1. Pt$_{3}$Sc$_{2}$Sn (P-3m1): r²SCAN theoretical band gap 0.00 eV
2. As$_{3}$GeInZn (Cm): GW (G₀W₀@HSE06) theoretical band gap 0.42 eV
3. Cl$_{8}$CrFe$_{2}$ (Cm): HSE06 theoretical band gap 1.26 eV
4. TiAu4 (Immm): HSE06 theoretical band gap 0.00 eV
5. MoO$_{7}$TeZn$_{2}$ (P2$_{1}$): HSE06 theoretical band gap 4.80 eV
6. As$_{2}$NaRbSn$_{2}$ (P3m1): r2SCAN+rVV10 theoretical band gap 0.66 eV
7. Cu$_{4}$MgP$_{2}$ (R-3m): HSE06 theoretical band gap 0.00 eV
8. AsFRhSr (P4/nmm): HSE06 theoretical band gap 0.00 eV
9. Ga$_{2}$La$_{8}$Pt (C2/m): r²SCAN theoretical band gap 0.00 eV
10. Ba$_{3}$N$_{3}$Ru (Cmcm): r²SCAN theoretical band gap 0.00 eV
11. GeSc$_{2}$Se (R-3m): HSE06 theoretical band gap 0.00 eV
12. Br$_{2}$HoO$_{2}$Tb (P4mm): HSE06 (remark: 4f levels left out) theoretical band gap 5.57 eV